Computed values

Q: What does r²SCAN+D3(BJ) give for 1T-titanium disulfide (+1.2% shear strain between [1-100] and [11-20]) (remark: doubtful: the gap is so narrow that the bands may be crossed or inverted)?
A: The calculated smallest direct gap is 0.540 eV.